According to r²SCAN+rVV10, a free-standing wurtzite (P6_3mc) AlN(0001) slab with 7 cation layers (2×2 cell, 3 pairs of OH⁻ (+ face) and H⁺ (− face), 1 Al → Lu per 33 Å² cell, dopants in the outermost cation plane at the − face) (remark: not checked against measurements) has an average effective coordination number of Lu of 3.9, an average nearest-neighbor bond length of Lu of 2.077 angstrom, an average net Bader charge per Lu atom of 1.82 e and a change in bond vectors far from the dopant atoms (mean) of 0.00 angstrom.